We ran HSE06-D3(BJ)//r²SCAN+rVV10 on the etch step (*O)3SiBr + HF(g) + H2O(g) → (*O)2SiBrF + *OH + H2O(g) (HF breaking the Si-O back bond, with H2O as the proton's relay) on OH-terminated SiO₂(101) (α-cristobalite, single silanols, 4.9 OH nm⁻²) (simulation box with 1.63 nm² in-plane area) (remark: r2SCAN+rVV10 missed its lab check on barriers) and found that its intrinsic activation barrier (referenced to the adsorbed reactants) is 1.54 eV, its TS energy relative to isolated reactants is 0.23 eV and its reverse activation energy from an intermediate is 0.38 eV. When the reaction [C4H10O3P]H* + MoOCl4 → [C4H10O3P]MoOCl3* + HCl at a full inhibitor layer of butylphosphonic acid (bound by BuPO3H2 → PC4H10O3* + ½ H2; 5.4 per nm²) on bare W(110) (1.48 nm² cell) is calculated with optB88-vdW//r²SCAN+rVV10 (remark: not checked against measurements; from a constrained structure, not a true saddle; its electronic state is in doubt; the adsorbed precursor is ionized, so this holds only at about one per cell), the ΔE‡ (from the adsorbed state) is 3.35 eV. We ran r²SCAN+rVV10 on the etch step (*Si)SiF3 + HF(g) → *SiH + SiF4(g) (HF breaking the last Si-Si back bond; once the site has reacted with 2 HF) on Si₀.₅Ge₀.₅(100)-(2×1):H (one H per dimer atom) (before its 2.33 Å bond breaks, the reacting Si has bonded neighbors F at 1.58, 1.59, 1.59 Å and Si at 2.33 Å, simulation cell area 1.22 nm²) (remark: this method missed its lab check on barriers; one random arrangement of the alloy) and found that its intrinsic activation barrier (referenced to the adsorbed reactants) is 1.42 eV and its TS energy relative to isolated reactants is 1.14 eV. We ran HSE06-D3(BJ)//r²SCAN+rVV10 on the reaction OH* + BuSH → SBu* + H2O (BuSH = butanethiol) on amorphous WO3 with 4.1 OH per nm² (a model of tungsten's native oxide) (1.46 nm² cell) (remark: r2SCAN+rVV10 missed its lab check on barriers; from a constrained structure, not a true saddle; one patch of a glass that a learned potential made) and found that its ΔE‡ (from the adsorbed state) is 1.52 eV and its E_TS relative to the separated reactants is 0.51 eV. When the reaction Si-N + NH3 → Si-NH2 + H-N of one molecule with one Si-N bond in a-SiOCN (11 at.% H, Si₄₀O₄₀N₁₈C₁₀H₁₄ supercell) (for one 1.8 Å Si–N bond chosen for a low-energy transition state, attacked Si bonded to 1 O, 2 N and 1 C, leaving N bonded to 3 Si at 111° and 131° to that bond) is calculated with r²SCAN+rVV10 (remark: barely checked against measurements; the glass is a bond-switching model; other bonds change too; probably about 0.2 eV too low, to judge by coupled cluster on molecules; includes the molecule's move from another atom, where it may react more easily), the E_act with respect to the molecule's most favorable state next to the bond is 0.73 eV. We ran r²SCAN+rVV10 on the reaction N-H* + RuCpEt(CO)2 → N-RuEt(CO)2* + CpH (RuCpEt(CO)2 = dicarbonyl(cyclopentadienyl)(ethyl)ruthenium) on amorphous Si3N4 with 4.3 NH2 and 4.3 NH per nm² (1.16 nm² cell) (remark: this method missed its lab check on barriers; a higher saddle may lie on the way; its edge-sharing tetrahedra may be unusually reactive; one patch of a glass that a learned potential made; the slab has a lower form) and found that its ΔE‡ (from the adsorbed state) is 1.68 eV and its E_TS relative to the separated reactants is 0.87 eV. When the etch step (*NH)2(*O)SiF + HF(g) + NH3(g) → (*NH)(*O)SiF2 + *NH2 + NH3(g) (HF breaking the Si-N back bond, with NH3 as the proton's relay) on amorphous Si₂N₂O surface bearing 1.7 NH₂ groups, 3.4 OH groups and 3.4 NH groups per square nanometer (at the Si initially coordinated to one F (1.59 Å), one O (1.64 Å) and two N (1.69, 1.71 Å), cleavage of its 1.71 Å bond, 1.18 nm² surface cell) is calculated with HSE06-D3(BJ)//r²SCAN+rVV10 (remark: r2SCAN+rVV10 missed its lab check on barriers; its edge-sharing tetrahedra may be unusually reactive; one patch of a glass that a learned potential made; one site of one small amorphous model; the surface is metastable, as it has a lower form), the intrinsic activation barrier (referenced to the adsorbed reactants) is 0.43 eV, the TS energy relative to isolated reactants is -0.82 eV, the transition-state energy relative to the adsorbed products is 0.74 eV and the maximum energy increase from any state to any later state along the reaction path, counting desorption is 0.43 eV. When the reaction RuCpEt(CO)2 → Ru(C5H5)(CO)2* + Et* (RuCpEt(CO)2 = dicarbonyl(cyclopentadienyl)(ethyl)ruthenium) on OH-terminated amorphous HfO₂ (6.7 OH nm⁻²) (1.19 nm² of surface per supercell) is calculated with rev-vdW-DF2//r²SCAN+rVV10 (remark: r2SCAN+rVV10 missed its lab check on barriers; a lower path may exist; a structure isn't fully relaxed; one patch of a glass that a learned potential made; the saddle may be that of another motion), the ΔE‡ (from the adsorbed state) is 2.45 eV and the E_TS relative to the separated reactants is 1.59 eV. We ran RPBE//r²SCAN+rVV10 on the etch step *PtF3 + *F → PtF4(g) (the Pt is an adatom, and takes F from the terrace) on Pt(111) with a terrace F coverage of 8.4 nm⁻² (periodic surface cell, 1.07 nm² in area) (remark: not checked against measurements; a higher saddle may lie on the way; its electronic state is in doubt) and found that its activation barrier is 0.50 eV. When the ligand transfer F* + SiCl4 → Cl* + SiFCl3, which hands Cl to a top Zn atom (originally bonded to 4 F and 1 O) on fluorinated w-ZnO(101̄0) (11.9 F/nm²) (periodic surface cell, 1.34 nm² in area) is calculated with RPBE//r²SCAN+rVV10 (remark: r2SCAN+rVV10 missed its lab check on barriers; the surface is metastable, as it has a lower form), the ΔE‡ relative to the adsorbed state is 0.84 eV, the transition state energy with respect to the separated reactants is 1.24 eV, the E_TS − E_products(ads) is 1.73 eV and the highest overall barrier between any state and a later state, with the desorption step counted is 1.24 eV. When the etch step (*Si)(*SiF)2SiF + HF(g) → (*Si)(*SiF)SiF2 + *SiHF (HF breaking the Si-Si chain bond) on Si(110) surface with each topmost Si atom bonded to one F atom (simulation box with 1.25 nm² in-plane area) is calculated with HSE06-D3(BJ)//r²SCAN+rVV10 with a CCSD(T) cluster correction (remark: r2SCAN+rVV10 missed its lab check on barriers), the intrinsic activation barrier (referenced to the adsorbed reactants) is 2.30 eV, the TS energy relative to isolated reactants is 2.12 eV, the back-reaction barrier is 2.36 eV and the overall activation energy (maximum energy increase from any state to any subsequent state) is 2.30 eV. When the reaction N-H* + Ru(C6H6)(chd) → N-Ru(chd)(C6H6·H)* (Ru(C6H6)(chd) = (benzene)(1,3-cyclohexadiene)ruthenium) on AlN(0001), with NH2 on three in four of the top Al atoms and NH3 on the rest (1.00 nm² cell) is calculated with r²SCAN+rVV10 (remark: this method missed its lab check on barriers; a higher saddle may lie on the way; a lower path may exist; the polar slab has an unscreened field), the ΔE‡ (from the adsorbed state) is 3.48 eV and the E_TS relative to the separated reactants is 2.85 eV. We ran r²SCAN+rVV10 on the reaction H* + H* → H2(g) (recombinative desorption) at the two atoms of one dimer (Si-H and Si-H) on otherwise clean Si(001)-2×1, with one As atom just under the site (2.36 nm² cell) (remark: this method missed its lab check on barriers) and found that its activation barrier is 2.64 eV and its barrier for the back reaction of the adsorbed products is 0.55 eV. We ran optB88-vdW//r²SCAN+rVV10 on the reaction MoCl5 → MoCl4* + Cl* at a full inhibitor layer of acetylacetone (enol) (bound by Hacac + OH* → C5H7O2* + H2O; 2.8 per nm²), less one molecule per cell, on wurtzite CoO(0001) with 5.7 bridging OH per nm² (a model of cobalt's native oxide) (1.40 nm² cell) (remark: not checked against measurements; its electronic state is in doubt; this method nearly closes the oxide's gap) and found that its ΔE‡ (from the adsorbed state) is 0.99 eV. When the reaction Ru(PhEt)(Et-chd·H)* + H2 → RuH(PhEt)* + Et-chd·H2 on OH-terminated amorphous Al₂O₃ (7.2 groups/nm²) bearing O-Ru(PhEt)(Et-chd·H)* formed from Ru(PhEt)(Et-chd) and O-H* (1.11 nm² of surface per supercell) is calculated with r²SCAN+rVV10 (remark: not checked against measurements; a higher saddle may lie on the way; a lower path may exist; its electronic state is in doubt; one patch of a glass that a learned potential made; the slab has a lower form), the ΔE‡ (from the adsorbed state) is 1.49 eV and the E_TS relative to the separated reactants is 1.39 eV. We ran rev-vdW-DF2//r²SCAN+rVV10 on the reaction Ru(chd)(CO)3 → C9H7O3Ru* + H* (by C-H scission, on the surface's metal atoms; Ru(chd)(CO)3 = tricarbonyl(1,3-cyclohexadiene)ruthenium) at a full inhibitor layer of acetylacetone (enol) (bound by Hacac → C5H7O2* + ½ H2; 3.4 per nm²) on bare TiN(100) (1.78 nm² cell) (remark: not checked against measurements; from a constrained structure, not a true saddle; its electronic state is in doubt) and found that its ΔE‡ (from the adsorbed state) is 5.27 eV.